compound & space group & method & result & expt. \\
\hline
LaAsP4 & P21/m & r2SCAN+rVV10 & mean atomic volume 22.7 A^3/atom & - \\
CeCuRbTe₄ & P4/nmm & r2SCAN+rVV10 & net spin moment 0.14 Bohr magnetons per atom & - \\
CaIn₂Se₄ & R3̄m & r2SCAN+rVV10 & mean atomic volume 29.1 A^3/atom & - \\
KCuTe & P63/mmc & r2SCAN & mass per unit volume 4.45 g/cc; formation energy with respect to competing phases -4 meV/atom; atomization energy per atom 3.04 eV per atom & - \\
BaTa₂O₆ (barium metatantalate) & P4/m & r2SCAN & mass per unit volume 7.88 g/cc; formation energy with respect to competing phases 12 meV/atom; atomization energy per atom 7.16 eV per atom & BaTa2O6 (hexagonal, P6/mmm): density = 7.65 g/cm³ (experimental density) \\
Al₄GdY & F4̄3m & r2SCAN & mean atomic volume 20.3 A^3/atom & - \\
BLaO₆W & P2₁ & HSE06 & calculated E_gap 5.43 eV & - \\
HoRhIn & P-62m & r2SCAN & compression modulus 110 GPa & - \\